Computed values

| formula | space group | theory | remark | result |
|---|---|---|---|---|
| Pr3Si6N11 | P4bm, #100 | r2SCAN | signs depend on the cell's orientation | piezo coefficient d15 -5.4 pC/N; piezo coefficient d31 0.0 pC/N; piezo coefficient d33 -5.2 pC/N |
| ordered Sn0.125Ge0.875Te | R3m, #160 | r2SCAN+rVV10 | without LO-TO splitting | ω_max(Γ) 181 cm^-1 |